Computed values

r2SCAN gives Ti₄Co₃Pd₉ (0001) (No. 164) a surface energy of 1.7 J/m2.
r2SCAN predicts that MnFeCo (0001) (No. 164) has a surface energy of 1.9 J/m2.
r2SCAN+rVV10 gives Fe₇Ge (100) (No. 229) a surface energy of 2.6 J/m2.
r2SCAN gives TaNb₄Fe₄Si₄ (120) (No. 87) a surface energy of 2.9 J/m2.